Calculated properties

Calculations on AlAs2B [R3m, #160] with GLLB-SC yield a calculated bandgap energy of 0.76 eV. With PBE, we obtain for YAl4N5 (yttrium aluminum nitride) [Immm, #71] a calculated bandgap energy of 1.59 eV. Experimentally, bulk PbS (Fm-3m) has a band gap of 0.41 eV (direct). Calculations on the (110) surface of galena (PbS) [Fm-3m] (8.3 Å film) with HSE06@PBE yield a calculated bandgap energy of 1.93 eV. With MS2, we obtain for a (001)-cut slab of ordered Mg0.5Zn0.5O (slab thickness of about 11 Å) a calculated bandgap energy of 1.48 eV. Calculations on a (100)-cut slab of Zr-Al compound ZrAl3 (ca. 8 Å thick, outermost aluminum exchanged for iridium) with r²SCAN+rVV10 yield a calculated bandgap energy of 0.00 eV. With PBE, we obtain for the hexagonal PbPt(10-10) surface (11.4 Å thick film) a calculated bandgap energy of 0.00 eV. When bulk CdS (sphalerite, F-43m) is measured, the band gap is 2.42 eV (298 K). Calculations on the (110) surface of zinc-blende CdS [F-43m] (10.3 Å film) with PBEsol yield a calculated bandgap energy of 1.55 eV. In experiments on bulk GaP (phase not stated), the band gap is 2.26 eV (indirect, approximate). With PBE0@PBE, we obtain for a (0001)-oriented surface of GaP (gallium phosphide) [R-3m, #166] (6.4 Å thick film) a calculated bandgap energy of 3.29 eV. With HSEsol, we obtain for ordered Hf0.5Ti0.5SiO4 [I-4m2, #119] a calculated bandgap energy of 4.12 eV. With LDA, we obtain for a (10-10)-cut slab of Zn (slab thickness of about 12 Å) a calculated bandgap energy of 0.00 eV. Calculations on a (001)-cut slab of Na-Hg compound NaHg (slab thickness of about 8 Å) with r2SCAN yield a calculated bandgap energy of 0.00 eV. Calculations on Mg4AsCl5 [P-62m] with SCAN yield a calculated bandgap energy of 3.17 eV.